Simulation summary

According to r2SCAN+D4, Ga4AlB3As8 (space group Pmm2) has a computed bandgap of 0.55 eV. At the r2SCAN level, cubic perovskite NiTlF3 (space group Pm-3m, No. 221) shows a volume per atom of 13.6 Å³ per atom. According to r2SCAN, AlMg3 (space group I4/mmm, No. 139) has a density of electronic states g(E) within roughly 0.2 eV on either side of the Fermi level of 0.383 states/eV per atom and a mean Fermi speed of 10.53 10⁵ m/s. According to HSE06, Sr3SiN3 (space group R-3, No. 148) has an E_form of -0.90 eV/atom. According to PBEsol, a sheet of GeO has an electron affinity of 3.50 eV. When unstrained In2Te3 (sphalerite, F-43m) is measured, the band gap is 1.04 eV. According to HSE12, In2Te3 (space group Cmc21) (+1% biaxial strain in the (001) plane) has a computed bandgap of 1.01 eV. At the PET-MAD-S 1.6 (machine-learned potential) level, BeCd3S3Se (space group P4/mmm, No. 123) shows a lowest optical phonon frequency at Γ (imaginary shown as negative) of -401.2 cm^-1. According to HSE06, Nb2Ba3O8 (space group R-3m, No. 166) (on the lattice of Sr3Nb2O8) has a computed smallest valence-to-conduction band gap at the same k-point of 6.427 eV and a directional harmonic mean hole mass ⟨1/m_h*⟩⁻¹ of 1.264 m₀. At the WC level, Bi5SiS5 (space group C2/m, No. 12) shows a density of electronic states g(E) within roughly 0.4 eV on either side of the Fermi level of 0.372 states/eV per atom. At the HSE06 level, CuKF6 (space group R-3, No. 148) shows an E_form of -1.33 eV/atom. At the AM05 level, Ba2ScBiN6 (space group P4/mmm) (+1.6% uniaxial strain along [110]) shows a density of electronic states g(E) within roughly 0.2 eV on either side of the Fermi level of 1.067 states/eV per atom. According to r2SCAN+D3(BJ), C4H8N10O8 (space group P-1, No. 2) (at 1 GPa) (remark: without LO-TO splitting) has an ω_max(Γ) of 3475 cm^-1. At the SevenNet-0 (machine-learned potential) level, Ni2Pd3Fe (space group Cmmm, No. 65) shows a shear modulus (VRH average) of 41.78 GPa, a VRH Young's modulus of 114.9 GPa, an isotropic Poisson ratio (VRH) of 0.375, a longitudinal acoustic velocity (polycrystalline average) of 4.545 km/s, a polycrystalline transverse sound velocity of 2.033 km/s and a θ_D from elastic constants of 286.9 K. According to r2SCAN, Sn6Au3Pd (space group P3m1, No. 156) (remark: doubtful: the average over energy may be far from the value at the Fermi level itself, and can even change the other way) has a density of electronic states g(E) within roughly 0.2 eV on either side of the Fermi level of 0.391 states/eV per atom. At the r2SCAN level, VTi3O8 (space group Immm, No. 71) (on the lattice of HfTi3O8) shows an average nearest-neighbour interatomic distance of 1.968 angstrom and a mean V-site bond distance (CN = 6) of 1.980 angstrom. According to PBEsol, InCoZrMg (space group P42/mmc, No. 131) has a magnetic moment of 0.04 μB/atom.